Calculations on PbGe<sub>2</sub>Si<sub>9</sub>C<sub>12</sub> [P3m1] with PW91 (remark: doubtful: it includes the strain energy of another functional's geometry) yield a formation energy referenced to the P-43m phases of PbSi<sub>3</sub>C<sub>4</sub> and GeSi<sub>3</sub>C<sub>4</sub> of 6.982 meV per atom.